crystal  symmetry  case  theory  near-Fermi-level density of states (DOS, window half-width ≈ 0.4 eV) [states/eV per atom]
In2 Mg6 N1  #225  neutral V(In), 72-atom simulation cell  DFT-r2SCAN  0.364
Pd1 Te2  #62  neutral V(Te) (site 2 of 2), 24-atom simulation cell  SG4  0.508